First-principles data

crystal & symmetry & case & method & remark & result \\
\hline
ZrVCoSi$_{2}$ & I$\bar{4}$m2 & - & DFT (PBEsol) & - & formation energy -0.61 eV per atom \\
Ta2W3N5 & P-6m2 & C substituting for N (next to 6 Ta), 6.67% C & rev-vdW-DF2 & - & density of states within about 0.4 eV of the Fermi level 0.374 states/eV per atom \\
Li$_{2}$FCl (11$\bar{2}$0) surface & P3m1 & 14.2 Å film & r2SCAN meta-GGA & - & surface energy -0.05 J/m² \\
Bi$_{2}$TeSe & P3m1 & sulfur dopant on a selenium site (site 1 of 3), 1 in 9 & PET-OMat-S (machine-learned potential) & doubtful: it includes the strain energy of another functional's geometry & substitution energy 0.16 eV \\